| compound | space group | system | method | CBM depth below vacuum [eV] | lab value |
|---|---|---|---|---|---|
| AsGa6P5 | C2 | (100) face, 5.9 Å film | GGA-PBE | 4.87 | - |
| r-BN | R3m | 2D sheet, 1 layer | rev-vdW-DF2 | 1.68 | BN (cubic, F-43m): electron affinity = -0.3 eV |
| HfO4Ti | I-4m2 | (100) face, 3.9 Å film | GGA-PBEsol | 3.47 | - |
| As2Bi3GaIn4 | I-4m2 | (100) face, 4.6 Å film | LDA | 4.41 | - |